Q: What does RPBE give for a threefold-coordinated Si with two O and one Si neighbours and an unpaired dangling bond, near the SiO2/Si(001) interface (model 2) (0.9 Å into the amorphous SiO2 from interface 1, total charge 0, reaction: Si-H → bare Si + H on a nearby anion) (remark: one path at one site in one model; the same calculation in HSE06 missed its lab check)?
A: The reaction energy ΔEr (EFS − EIS) is 2.33 eV.

Task: estimate the HISS result for V_O near the SiO2/4H-SiC interface, polar (0001) and (000-1) faces (0.4 Å into the amorphous SiO2 from interface 2, the C face, (000-1), of 4H-SiC against SiO2, total charge +1, reaction: among the atoms of Si-H-C, a step that breaks C-H and forms C-Si and O-H) (remark: one path at one site in one model; the products have a lower arrangement; not checked against measurements).
Answer: reaction energy ΔEr (EFS − EIS) 1.48 eV